Computed values

adsorbed CNH on ε-TaN(10-11) (N termination) was studied in rev-vdW-DF2, where its smallest bond length between C of the adsorbate and Ta of the surface equals 2.15 angstrom, its smallest bond length between N of the adsorbate and Ta of the surface equals 2.18 angstrom, its C–N bond length in the adsorbate equals 1.43 angstrom and its N–H bond length in the adsorbate equals 1.03 angstrom.